Computed values

Crystal, System, Functional, Remark, "E(Si site, interior of Si) − E(main interface site) [eV]", "Dopant energy on the Si lattice site in the second Si atomic layer from the interface, relative to the primary interface site [eV]", Energy change on moving the impurity from the main interface site to the Si site in the bulk of SiO2 [eV]
"substitutional Ge at the SiO2/Si(001) interface, Si site, abrupt interface model", 1.69 x 10^14 cm^-2, hybrid DFT (HSE06), energies inside the oxide are probably several eV too high; an idealized interface; this method failed its lab check, 0.05, 0.00, 3.75